| Crystal | System | Method | Remark | Highest harmonic vibrational frequency of H [cm⁻¹] | net charge on H by Bader partitioning [e] |
|---|---|---|---|---|---|
| V_O containing one H in a-InGaZnO<sub>4</sub> | charge +1, with H bonded to Ga at 1.65 Å, Zn at 1.75 Å, and 2.78 Å from the nearest O | DFT-r2SCAN | a learned potential made the glass; this method's wavenumbers just missed their lab check | 1622 | -0.43 |